* amorphous Ga-Zn oxide (Ga:Zn = 1:5), O atom (bonded to 4 Zn; 3.60 Å from the defect) at interstitial H (charge -1; as H on metal; nearest metals Zn at 1.6 Å, Ga at 1.7 Å, Ga at 3.1 Å, Zn at 3.2 Å and Zn at 3.4 Å): HSE06 on r²SCAN geometries (remark: such values missed their lab check; a learned potential made the glass; usually not the lowest form at this charge) quadrupole coupling C_Q of ¹⁷O -2.40 MHz
* a-InGaZnO4 (low density, 4.75 g/cc), O atom (bonded to 2 In and 1 Ga; 3.30 Å from the defect) (the higher in coupling of 2 such) at an O vacancy (charge 0; the missing O was bonded to 2 In and 1 Ga; nearest metals In at 1.5 Å, Ga at 1.7 Å, Zn at 2.5 Å, In at 2.7 Å and Ga at 3.0 Å): LAK on r²SCAN geometries (remark: such values missed their lab check; a learned potential made the glass; includes a lasting rearrangement of the glass) quadrupole coupling C_Q of ¹⁷O 4.63 MHz
* amorphous indium gallium oxide with an atomic In:Ga ratio of 3:1, O atom (bonded to 4 In; 2.74 Å from the defect) at an O vacancy holding two H (charge 0; as two H on metals; the missing O was bonded to 3 In and 1 Ga; nearest metals In at 2.1 Å, Ga at 2.2 Å, In at 2.3 Å, In at 2.4 Å and In at 3.3 Å): LAK on r²SCAN geometries (remark: such values missed their lab check; a learned potential made the glass) quadrupole coupling C_Q of ¹⁷O 1.96 MHz
* amorphous indium zinc oxide with an atomic In:Zn ratio of 5:1, O atom (bonded to 4 In; to 3 In without the defect; 3.62 Å from the defect) at interstitial H (charge -1; as H on metal; nearest metals In at 1.7 Å, In at 2.5 Å, In at 3.1 Å, In at 3.3 Å and In at 3.4 Å): LAK on r²SCAN geometries (remark: such values missed their lab check; a learned potential made the glass; usually not the lowest form at this charge; includes a lasting rearrangement of the glass; the sign means little, as η is near 1) quadrupole coupling C_Q of ¹⁷O 3.53 MHz
* amorphous gallium zinc oxide with an atomic Ga:Zn ratio of 5:1, O atom (bonded to 3 Ga; 3.31 Å from the defect) at interstitial H (charge +1; as a hydroxyl; nearest metals Ga at 2.3 Å, Ga at 2.3 Å, Ga at 2.5 Å, Ga at 3.3 Å and Ga at 3.3 Å): LAK on r²SCAN geometries (remark: such values missed their lab check; a learned potential made the glass) quadrupole coupling C_Q of ¹⁷O 4.33 MHz
* amorphous oxide with a metal composition of In:Ga:Zn = 1:4:1, O atom (bonded to 2 Ga and 1 Zn at 1.86 to 2.00 Å), pristine, quenched model 6: r2SCAN (remark: such values missed their lab check; a learned potential made the glass) quadrupole coupling C_Q of ¹⁷O 4.98 MHz, field-gradient asymmetry η 0.66
* amorphous oxide with a metal composition of In:Ga:Zn = 2:1:3, O atom (bonded to 1 In and 3 Zn; 2.53 Å from the defect) at an O vacancy (charge 0; the missing O was bonded to 2 In and 2 Zn; nearest metals Zn at 1.4 Å, In at 1.8 Å, Zn at 1.9 Å, In at 2.5 Å and In at 3.5 Å): HSE06 on r²SCAN geometries (remark: such values missed their lab check; a learned potential made the glass) quadrupole coupling C_Q of ¹⁷O -1.29 MHz
* amorphous indium zinc oxide with an atomic In:Zn ratio of 1:2, O atom (bonded to 1 In and 3 Zn at 1.93 to 2.11 Å), pristine, quenched model 4: r2SCAN (remark: such values missed their lab check; a learned potential made the glass) quadrupole coupling C_Q of ¹⁷O 2.82 MHz, field-gradient asymmetry η 0.87
* amorphous indium gallium oxide with an atomic In:Ga ratio of 1:5, O atom (bonded to 3 Ga; 2.84 Å from the defect) at an O vacancy holding two H (charge 0; as two H on metals; the missing O was bonded to 1 In and 2 Ga; nearest metals Ga at 1.6 Å, Ga at 2.1 Å, In at 2.4 Å, Ga at 3.2 Å and Ga at 3.6 Å): HSE06 on r²SCAN geometries (remark: such values missed their lab check; a learned potential made the glass) quadrupole coupling C_Q of ¹⁷O 5.64 MHz
* amorphous oxide with a metal composition of In:Ga:Zn = 3:2:1, O atom (bonded to 1 In, 2 Ga and 1 Zn at 1.93 to 2.16 Å), pristine, quenched model 8: r2SCAN (remark: such values missed their lab check; a learned potential made the glass) quadrupole coupling C_Q of ¹⁷O 1.04 MHz, field-gradient asymmetry η 0.67
* amorphous oxide with a metal composition of In:Ga:Zn = 1:3:2, O atom (bonded to 1 In, 1 Ga and 1 Zn; to 1 In, 2 Ga and 1 Zn without the defect; 2.73 Å from the defect) at an O vacancy with one H 2.6 Å away (charge -1; as H on metal; the missing O was bonded to 1 Ga and 3 Zn; the metals nearest to the vacant site are Ga at 1.5 Å, Zn at 1.7 Å, Zn at 1.8 Å, Zn at 3.0 Å and Ga at 3.3 Å): r2SCAN (remark: such values missed their lab check; a learned potential made the glass; metals trap two of the electrons, and in HSE06 such forms are almost never as stable as charge +1; the sign means little, as η is near 1) quadrupole coupling C_Q of ¹⁷O 1.41 MHz, field-gradient asymmetry η 0.94
* amorphous indium gallium oxide with an atomic In:Ga ratio of 2:1, O atom (bonded to 3 In and 1 Ga; 2.55 Å from the defect) at interstitial H (charge +1; as a hydroxyl; nearest metals In at 2.5 Å, In at 2.5 Å, In at 2.8 Å, In at 3.0 Å and In at 3.1 Å): r2SCAN (remark: such values missed their lab check; a learned potential made the glass) quadrupole coupling C_Q of ¹⁷O 3.26 MHz, field-gradient asymmetry η 0.22
* amorphous gallium zinc oxide with an atomic Ga:Zn ratio of 2:1, O atom (bonded to 2 Ga and 1 Zn; to 2 Ga and 2 Zn without the defect; 2.52 Å from the defect) at interstitial H (charge -1; as H on metal; nearest metals Ga at 1.6 Å, Zn at 1.8 Å, Ga at 3.0 Å, Ga at 3.1 Å and Ga at 3.2 Å): LAK on r²SCAN geometries (remark: such values missed their lab check; a learned potential made the glass; usually not the lowest form at this charge; includes a lasting rearrangement of the glass) quadrupole coupling C_Q of ¹⁷O 3.47 MHz
* amorphous oxide with a metal composition of In:Ga:Zn = 2:3:1, O atom (bonded to 2 Ga and 1 Zn; 2.71 Å from the defect) at an O vacancy (charge +2; the missing O was bonded to 2 Ga and 1 Zn; nearest metals Ga at 2.0 Å, Zn at 2.1 Å, Zn at 2.7 Å, Ga at 3.2 Å and Ga at 3.2 Å): HSE06 on r²SCAN geometries (remark: such values missed their lab check; a learned potential made the glass; includes a lasting rearrangement of the glass) quadrupole coupling C_Q of ¹⁷O 5.05 MHz
* amorphous gallium zinc oxide with an atomic Ga:Zn ratio of 1:2, O atom (bonded to 1 Ga and 3 Zn; 2.77 Å from the defect) at an O vacancy holding one H (charge -1; as H on metal; the missing O was bonded to 1 Ga and 2 Zn; nearest metals Zn at 1.5 Å, Ga at 1.6 Å, Zn at 1.9 Å, Ga at 3.2 Å and Zn at 3.2 Å): LAK on r²SCAN geometries (remark: such values missed their lab check; a learned potential made the glass; metals trap two of the electrons, and in HSE06 such forms are almost never as stable as charge +1) quadrupole coupling C_Q of ¹⁷O -3.53 MHz
* amorphous In-Ga-Zn oxide (In:Ga:Zn = 5:1:6), O atom (bonded to 1 In and 3 Zn; 2.89 Å from the defect) at interstitial H (charge -1; as a hydroxyl; nearest metals Zn at 2.4 Å, In at 2.4 Å, Zn at 2.4 Å, In at 2.5 Å and Zn at 2.9 Å): r2SCAN (remark: such values missed their lab check; a learned potential made the glass; the structure isn't a minimum in HSE06; it may ionize in a larger cell; metals trap two of the electrons, and in HSE06 such forms are almost never as stable as charge +1) quadrupole coupling C_Q of ¹⁷O 1.47 MHz, field-gradient asymmetry η 0.57
* amorphous In-Zn oxide (In:Zn = 1:5), O atom (neighbours Zn at 1.98 Å (which has 4 O), Zn at 2.00 Å (4 O), Zn at 2.11 Å (2 O), In at 2.11 Å (5 O); H at 2.30 Å; 2.3 Å from the defect) at an O vacancy with one H 2.3 Å away (charge -1; as H on metal; the missing O was bonded to 1 In and 4 Zn; the metals nearest to the vacant site are Zn at 1.5 Å, Zn at 1.7 Å, Zn at 2.0 Å, Zn at 2.4 Å and In at 2.4 Å): r2SCAN (remark: such values missed their lab check; a learned potential made the glass; it may ionize in a larger cell; metals trap two of the electrons, and in HSE06 such forms are almost never as stable as charge +1; the sign means little, as η is near 1) quadrupole coupling C_Q of ¹⁷O 2.16 MHz, field-gradient asymmetry η 0.98
* amorphous indium zinc oxide with an atomic In:Zn ratio of 2:1, O atom (bonded to 3 In and 1 Zn; 3.35 Å from the defect) at interstitial H (charge +1; as a hydroxyl; nearest metals Zn at 2.4 Å, In at 2.6 Å, In at 2.8 Å, In at 2.9 Å and In at 3.0 Å): r2SCAN (remark: such values missed their lab check; a learned potential made the glass; the structure isn't a minimum in HSE06) quadrupole coupling C_Q of ¹⁷O 3.42 MHz, field-gradient asymmetry η 0.51
* amorphous Ga2O3, O atom (bonded to 3 Ga; 3.70 Å from the defect) at an O vacancy (charge 0; the missing O was bonded to 3 Ga; nearest metals Ga at 1.4 Å, Ga at 1.8 Å, Ga at 2.2 Å, Ga at 2.8 Å and Ga at 3.0 Å): LAK on r²SCAN geometries (remark: such values missed their lab check; a learned potential made the glass; the sign means little, as η is near 1) quadrupole coupling C_Q of ¹⁷O -4.18 MHz
* amorphous oxide with a metal composition of In:Ga:Zn = 4:1:1, O atom (bonded to 2 In and 1 Ga; 3.16 Å from the defect) at interstitial H (charge +1; as a hydroxyl; nearest metals Zn at 2.4 Å, Zn at 2.5 Å, In at 2.6 Å, Ga at 2.6 Å and Ga at 2.8 Å): HSE06 on r²SCAN geometries (remark: such values missed their lab check; a learned potential made the glass) quadrupole coupling C_Q of ¹⁷O 5.36 MHz
* amorphous oxide with a metal composition of In:Ga:Zn = 4:2:3, O atom (bonded to 1 In and 3 Zn; 2.94 Å from the defect) at an O vacancy (charge 0; the missing O was bonded to 1 In, 1 Ga and 2 Zn; nearest metals Ga at 1.5 Å, Zn at 1.7 Å, Zn at 2.1 Å, In at 2.4 Å and Zn at 3.4 Å): r2SCAN (remark: such values missed their lab check; a learned potential made the glass) quadrupole coupling C_Q of ¹⁷O 2.12 MHz, field-gradient asymmetry η 0.33
* amorphous In-Ga-Zn oxide (In:Ga:Zn = 1:3:6), O atom (bonded to 2 Ga and 2 Zn at 1.86 to 2.10 Å), defect-free, quenched sample 8: HSE06 on r²SCAN geometries (remark: such values missed their lab check; a learned potential made the glass) quadrupole coupling C_Q of ¹⁷O 2.63 MHz
* amorphous indium gallium oxide with an atomic In:Ga ratio of 1:2, O atom (bonded to 2 In and 2 Ga; 3.10 Å from the defect) at interstitial H (charge -1; as a hydroxyl; nearest metals Ga at 2.4 Å, Ga at 2.4 Å, Ga at 2.5 Å, In at 2.6 Å and Ga at 3.1 Å): HSE06 on r²SCAN geometries (remark: such values missed their lab check; a learned potential made the glass; metals trap two of the electrons, and in HSE06 such forms are almost never as stable as charge +1; includes a lasting rearrangement of the glass; the sign means little, as η is near 1) quadrupole coupling C_Q of ¹⁷O -3.57 MHz
* amorphous In2O3, O atom (of a hydroxyl; neighbours In at 2.17 Å (which has 5 O), In at 2.33 Å (6 O), In at 2.43 Å (5 O); H at 0.995 Å; 1.0 Å from the defect) at interstitial H (charge -1; as a hydroxyl; nearest metals In at 2.5 Å, In at 2.6 Å, In at 2.8 Å, In at 2.8 Å and In at 3.0 Å): LAK on r²SCAN geometries (remark: such values missed their lab check; a learned potential made the glass; it may ionize in a larger cell; metals trap two of the electrons, and in HSE06 such forms are almost never as stable as charge +1; includes a lasting rearrangement of the glass) quadrupole coupling C_Q of ¹⁷O -4.19 MHz, field-gradient asymmetry η 0.60